DFT results

1. ruthenium [P6_3/mmc], pair of off-center substitutional Cl atoms on Ru sites, 96-site cell, d = 2.75 Å (sites 2.65 Å apart), no host neighbours in common, CN(Cl–Ru) = 4 for each Cl: DFT-r2SCAN (remark: this method missed its lab check on indium's pairs in Cu and Ag; may include binding to the vacancy beside Cl) binding energy (positive if they attract) 1.112 eV
2. one F atom on free-standing graphene with a divacancy whose 4 rim atoms are replaced by O: r²SCAN+rVV10 (remark: barely checked against measurements) binding energy (at its deepest site, against the free atom, positive if bound) 3.08 eV, energy relative to ½ F2 (at its deepest site) -2.24 eV, energy relative to an adatom on the pristine sheet (at its deepest site) -1.57 eV
3. copper [Fm-3m], substitutional Co-S pair (both on Cu sites), periodic simulation cell of 108 sites: RPBE on rescaled r²SCAN geometries (remark: the same calculation in r2SCAN missed its lab check on indium's pairs in Cu and Ag) binding energy (of the most stable configuration found, positive if they attract) 0.130 eV
4. molybdenum [Im-3m], interstitial B paired with interstitial N, supercell: 108 sites, separation: 1.56 Å, shared host neighbors: 3, Mo neighbors: 6 for B, 4 for N: DFT-r2SCAN (remark: not checked against measurements; the interaction reaches far, so further shells and periodic images may matter) binding energy (positive if they attract) -0.714 eV
5. nickel monosilicide [Pnma], As_Si–C_Ni pair with C off-center, structure type: MnP, supercell: 96 sites, pair distance: 4.22 Å, site-to-site distance: 3.48 Å, shared host neighbors: none, C coordination: 4 Si + 1 Ni: RPBE on rescaled r²SCAN geometries (remark: not checked against measurements; may include binding to the vacancy beside C; the interaction reaches far, so further shells and periodic images may matter) binding energy (positive if they attract) -0.064 eV
6. cobalt [Fm-3m], substitutional-interstitial Cu-C pair (Cu on the Co site), periodic simulation cell of 108 sites: DFT-r2SCAN (remark: not checked against measurements; r2SCAN overstates cobalt's moment) binding energy (of the most stable configuration found, positive if they attract) 0.055 eV
7. aluminum [Fm-3m], complex of substitutional Ru_Al with off-centre F_Al, 108-site supercell, pair separation 3.37 Å, lattice-site separation 3.99 Å, 2 common host neighbors, F coordinated by 3 Al: RPBE on rescaled r²SCAN geometries (remark: the same calculation in r2SCAN missed its lab check on indium's pairs in Cu and Ag; may include binding to the vacancy beside F; may not be converged with the k-mesh) binding energy (positive if they attract) 0.100 eV
8. one V atom on suspended single-layer 1H-MoSe2 with one O substituting for Se on the upper side: rev-vdW-DF2 on r²SCAN+rVV10 geometries (remark: the same calculation in r2SCAN+rVV10 missed its lab check; a lower state that displaces an atom of the sheet isn't counted) binding energy (at its deepest site, against the free atom, positive if bound) 2.87 eV, energy relative to an adatom on the pristine sheet (at its deepest site) -0.71 eV